Computed values

Q: What does r²SCAN+rVV10 give for a T-phase (P42/nmc) Hf0.5Zr0.5O2 (001) film with 6 layers of metal ions and vacuum on both sides (indexed on a 3.6 × 3.6 × 5.2 Å cell, Hf and Zr in alternate planes, with 1 × (3 O replaced by 2 N) on each face per 26 Å² cell) (remark: not checked against measurements; the film left that phase as it relaxed, and what it became depends on the search)?
A: The surface excess stress per side of the slab, parallel to the 5.06 Å cell axis (negative if compressive) is -1.19 N/m, the half the slab's total excess 2D stress perpendicular to the 5.06 Å lattice vector (tensile positive) is -1.07 N/m and the excess shear stress per face along the 5.06 Å cell edge (absolute value) is 4.60 N/m.

Task: estimate the r²SCAN+rVV10 result for a substrate-free ZrO2 film with a thickness of 8 cation layers, cut parallel to the (101) plane of the polar Pca21 crystal (polar axis c, with 1 NH3 taken up on each face per 37 Å² cell) (remark: not checked against measurements; includes the effect of the field from its faces' net charge; it may have no barrier to the lower form; only metastable).
Answer: surface excess stress per side of the slab, parallel to the 5.06 Å cell axis (negative if compressive) -2.89 N/m, half the slab's total excess 2D stress perpendicular to the 5.06 Å lattice vector (tensile positive) 1.91 N/m and excess shear stress per face along the 5.06 Å cell edge (absolute value) 1.26 N/m